Computed values

ruthenium (Ru) (No. 194), ordered substitutional alloy with W occupying 1/16 of the Ru sites, P-6m2 Ru15W cell, zero net charge, [0001] tensile loading, transverse and shear stresses relaxed by RPBE → true tensile stress at 14.1% strain 37.7 GPa, true tensile stress at 14.4% strain 37.3 GPa, true tensile stress at 15% strain 36.8 GPa
SiO2 on 4H-SiC(11-20), O atom (bonded to 2 Si at 1.62 to 1.63 Å with an angle of 139°; 3.2 Å from the defect's centre; 3.5 Å into the amorphous SiO2 from the other interface) at interstitial C (charge -1; spin moment 1 μB; 4.5 Å into the amorphous SiO2 from the interface) in a stack by HSE06 ΔSCF (remark: atoms' shifts narrowly missed their lab check; one small model of the interface; the mean of any spin-split line) → oxygen 1s binding energy minus its average over the interior of the amorphous SiO2 lacking the defect -0.23 eV
3C-SiC (F-43m), interstitial C, net spin 1 μB at charge +1 and 2 μB at charge 0 by DFT-HSE06 (remark: the spin is unsure; from an extrapolated curve; such barriers missed their lab check, and real ones can be far lower) → classical activation energy for hole capture at charge 0, from the CC diagram 0.78 eV
a-Si3N4 with 4.3 NH2/nm² and 4.3 NH/nm², etch step (*N)2SiF2 + HF(g) → (*N)SiF3 + *NH (HF breaking the Si-N back bond, with a neighbouring group of the surface as the proton's relay; once the site has reacted with 1 HF), Si site with initial bond lengths Si-F 1.59, 1.61 Å and Si-N 1.73, 1.75 Å, breaking the 1.73 Å bond, 1.16 nm² cell by HSE06-D3(BJ)//r2SCAN+rVV10 (remark: r2SCAN+rVV10 missed its lab check on barriers; a proton is already shared or passed in the adsorbed state; its edge-sharing tetrahedra may be unusually reactive; one patch of a glass that a learned potential made; one site of one small amorphous model; the surface is metastable, as it has a lower form) → energy barrier from the adsorbed reactants to the transition state 2.05 eV
Sn_Ru at the Σ5 (310)[001] STGB of CsCl-type RuAl, solute swapped for a Ru atom 1.7 Å from the plane of the boundary, one per 0.84 nm² of boundary area by DFT-r2SCAN (remark: not checked against measurements) → segregation energy relative to a substitutional site in bulk RuAl (negative = favorable segregation) 0.38 eV
amorphous In-Zn-O with In:Zn = 1:5, O atom (bonded to 1 In and 3 Zn; 3.06 Å from the defect) at an O vacancy (charge 0; the missing O was bonded to 1 In and 3 Zn; nearest metals Zn at 1.7 Å, Zn at 1.9 Å, Zn at 2.0 Å, In at 2.6 Å and Zn at 3.1 Å) by DFT-r2SCAN (remark: not checked against measurements; a learned potential made the glass; it may ionize in a larger cell; with the core hole its sign may differ) → O 1s BE shift (initial state only) vs. mean O BE of the defect-free film 0.10 eV, O 1s BE shift (initial state only, same atom, defective minus pristine) -0.42 eV
rutile germanium dioxide, scandium substitutional on germanium, charge 0, spin 1/2, about Cs symmetry, nucleus: O with 3 Ge at 1.89 to 1.91 Å, 2.61 Å from the atom with the most spin, mean of 2 alike by DFT-HSE06 → ¹⁷O isotropic hyperfine coupling constant -5.51 MHz, anisotropic ¹⁷O hyperfine coupling constant b (A∥ = a + 2b) -7.09 MHz, eQV_zz/h at the ¹⁷O nucleus 7.55 MHz, asymmetry of the EFG tensor 0.16, spin-up minus spin-down electron count in the atom's Voronoi cell 0.037 electrons, s-orbital spin population in the atom's PAW sphere 0.001 electrons
fluorine-assisted abstraction HCOOH* + F* → HCOO* + HF* on Ir(211) precovered with 12.8 F per nm², A = 1.09 nm² by RPBE//rev-vdW-DF2 (remark: the layer rearranges into a higher form than its reference, and a lower one may exist; it binds differently on the clean surface; the clean surface's value is doubtful) → ETS(covered) − ETS(clean), both relative to the gas phase 2.39 eV
bare monoclinic HfO2(001), surface Hf atom (bonded to 5 O, and to F of the adsorbate; 0.9 Å below the adsorbate-free surface's top heavy atom) beside intact adsorbed CHF3, coverage 0.95 per nm² by r2SCAN ΔSCF on r2SCAN+rVV10 geometries (remark: its lab check passed, but had no case like this; the surface is metastable, as it has a lower form; its calibration, in a metal, may not carry over; a bond of the surface opens; less sure for a transition metal in a compound) → EB(Hf 4f7/2) (adsorbate-free surface E_vac = 0, calibrated to one experimental line) 22.02 eV
InAs (F-43m) with Zr replacing 3.12% of the In atoms (5.6×10²⁰ cm⁻³), periodic array of neutral dopants, at the undoped r2SCAN+rVV10 lattice, site symmetry 222, no spin-orbit coupling by TASK on r2SCAN geometries (remark: not checked against measurements; another form is close in energy, and other methods may prefer it; dopant states pin the Fermi level, so the carrier count is an estimate) → rms electron–impurity matrix element times supercell volume at momentum transfer 0.90 Å⁻¹, 1.27 eV from the band edge 130 eV Å³
barium-doped Hf0.5Zr0.5O2 in the polar Pca2_1 phase, Ba on 3.12% of cation sites with compensating V_O on 1.56% of O sites, (001)-oriented film at -1% epitaxial strain, biaxial, one Zr16Hf15BaO63 special quasirandom structure, uniform switching in which polar layers become spacers and vice versa by r2SCAN+rVV10 → mean anion displacement between the two polarization states, relative to the cations 0.553 Å, average dynamical charge per anion along the switching path -2.00 e
In-Ga-Zn oxide (amorphous, 10:1:1 metal atomic ratio), O atom (bonded to 1 In, 1 Ga and 1 Zn; 3.72 Å from the defect) at interstitial H (charge -1; as a hydroxyl; nearest metals In at 2.4 Å, In at 2.7 Å, In at 2.8 Å, Ga at 2.9 Å and In at 3.4 Å) by HSE06 on r2SCAN geometries (remark: such values missed their lab check; a learned potential made the glass; the structure isn't a minimum in HSE06; it may ionize in a larger cell; metals trap two of the electrons, and in HSE06 such forms are almost never as stable as charge +1; includes a lasting rearrangement of the glass) → ¹⁷O C_Q 5.18 MHz
h-boron nitride, beryllium substitutional on boron, net magnetization 1 μB (q = 0), 0 μB (q = -1) by HSE06 + one-dimensional multiphonon theory (remark: from an extrapolated curve; near or past the s-wave limit, so it only shows fast capture; such values missed their lab check badly, and real capture can be far faster) → hole capture cross-section σp at room temperature via direct multiphonon emission, defect charge q = -1 before capture 2.8e-13 cm², hole capture cross-section σp at 150 K via direct multiphonon emission, defect charge q = -1 before capture 5.5e-13 cm², hole capture cross-section σp at 450 K via direct multiphonon emission, defect charge q = -1 before capture 1.9e-13 cm², direct multiphonon hole capture coefficient at room temperature for the defect in charge state -1 2.1e-06 cm³/s, Ea(σp) near 300 K, q = -1 before capture -0.03 eV
amorphous In-Zn-O with In:Zn = 5:1, O atom (bonded to 4 In; 3.66 Å from the defect) at interstitial H (charge -1; as H on metal; nearest metals In at 1.8 Å, In at 2.2 Å, In at 2.8 Å, In at 3.0 Å and In at 3.3 Å) by DFT-r2SCAN (remark: not checked against measurements; a learned potential made the glass; the structure isn't a minimum in HSE06; usually not the lowest form at this charge; without the cell's charged background, about 0.2 eV higher per unit of positive charge; with the core hole its sign may differ) → O 1s BE shift (initial state only) vs. mean O BE of the defect-free film 0.18 eV, O 1s BE shift (initial state only, same atom, defective minus pristine) 0.01 eV
amorphous In-Ga-Zn oxide (In:Ga:Zn = 2:3:1), O atom (of a hydroxyl; neighbours In at 2.20 Å (which has 6 O), In at 2.22 Å (6 O); H at 0.974 Å; 0.97 Å from the defect) at interstitial H (charge +1; as a hydroxyl; nearest metals Ga at 2.6 Å, In at 2.7 Å, In at 2.7 Å, Zn at 3.2 Å and Ga at 3.2 Å), 1 eV broadening, energy scale calibrated to ZnO's measured peak by r2SCAN with half a core hole (remark: such values missed their lab check; a learned potential made the glass; includes a lasting rearrangement of the glass) → oxygen K-edge XAS onset (0.25 Mb cross-section threshold) 533.36 eV, O K-edge absorption centroid position in the 528–548 eV window 539.59 eV, O K-edge XANES peak energy (peak 1 of 2) 534.8 eV, energy of the 2nd of 2 peaks in the O K-edge XANES 538.4 eV
anatase TiO2 with 1 Bi for Ti and 1 F for O in 16 formula units, lowest arrangement found, stress-free, space group P1 by HSE06 on r2SCAN+rVV10 geometries (remark: not checked against measurements; functionals give different space groups) → calculated bandgap energy 2.61 eV
GeCl4 + HBr → GeBrCl3 + HCl (gas-phase protonolysis) by transition-state theory with Eckart tunneling on ωB97M-V//ωB97X-D3(BJ) (remark: this method missed its lab check on rates) → log10 of the bimolecular rate constant in cm³/(molecule·s) at 100 °C (high-pressure limit) -32.4, log10 of the bimolecular rate constant in cm³/(molecule·s) at 200 °C (high-pressure limit) -28.3, log10 of the bimolecular rate constant in cm³/(molecule·s) at 300 °C (high-pressure limit) -25.5, log10 of the bimolecular rate constant in cm³/(molecule·s) at 400 °C (high-pressure limit) -23.5
amorphous In-Zn-O with In:Zn = 1:2, Zn atom (bonded to 4 O; 3.17 Å from the defect) at interstitial H (charge -1; as H on metal; nearest metals Zn at 1.9 Å, In at 1.9 Å, Zn at 1.9 Å, Zn at 3.2 Å and Zn at 3.2 Å) by HSE06 on r2SCAN geometries (remark: such values missed their lab check; a learned potential made the glass; usually not the lowest form at this charge; includes a lasting rearrangement of the glass) → ⁶⁷Zn quadrupole coupling constant (C_Q) 19.6 MHz
adsorbate-free β-Ga2O3(010), C atom (bonded to 2 C and O) of intact adsorbed hexafluoroacetylacetone (enol), areal coverage of 0.73 per square nanometer by PBEsol ΔSCF on r2SCAN+rVV10 geometries (remark: not checked against measurements; the surface is metastable, as it has a lower form; at best metastable, as a reacted form is lower; a bond of the surface opens) → XPS chemical shift of C 1s referenced to C bound to O and 2 C in gaseous Hhfac, with bond lengths to heavy atoms of 1.31, 1.36 and 1.52 Å -1.34 eV
2-atom Ni cluster on the bare AlN(10-10) surface, lowest total energy among the structures sampled, no cluster-surface reaction by rev-vdW-DF2 (remark: the same calculation in r2SCAN+rVV10 missed its lab check) → −E_form per atom of the adsorbed cluster, relative to isolated adatoms (positive = stable) 0.49 eV, adatom detachment energy (one atom, final state an isolated adatom) 0.98 eV
α-alumina, fluorine substitutional on oxygen next to a germanium substitutional on aluminum, most stable configuration of each charge state by DFT-r2SCAN (remark: the pair may not be bound; not checked against measurements) → relaxation volume at charge +2, Fermi level at the top of the valence band 4.7 Å³, relaxation volume for q = +2, EF at the CBM 20.6 Å³, sensitivity of the defect formation energy to biaxial tensile strain in the (001) plane, charge state +2, electron chemical potential at the VBM 46 meV/%, dE_f/dε for uniaxial stress ∥ [100] (ε > 0 in tension, q = +2, EF = E_VBM, min. over orientations) -17 meV/%, upper limit over orientations of the formation energy vs. tensile strain slope, uniaxial stress along [100], charge +2, Fermi energy at the valence band edge 38 meV/%
adsorbed MoO2Cl2 on clean anatase-TiO2(001), 0.78 intact molecules per nm² by RPBE-D3//r2SCAN+rVV10 (remark: not checked against measurements; partly dissociated, with a bond stretched by over 18%; the real surface's reconstruction is left out; the surface is metastable, as it has a lower form; a bond of the surface opens) → adsorption energy, defined as E(adsorbate/surface) − E(surface) − E(free adsorbate) -2.67 eV
Zn at the Σ7 (321)[-111] symmetric tilt grain boundary in fcc Rh, substituting on the most open Rh site, one solute atom per 0.81 nm² by DFT-r2SCAN (remark: this method missed its lab check) → segregation energy relative to a substitutional site in bulk Rh (negative = favorable segregation) -0.05 eV
gaseous YH(NEtMe)2⁻, doublet, anion of: bis(ethylmethylamido)hydridoyttrium by ωB97X-D3(BJ) → lowest Hirshfeld spin population on one ethylmethylamido ligand 0.05, highest Hirshfeld spin population on one ethylmethylamido ligand 0.07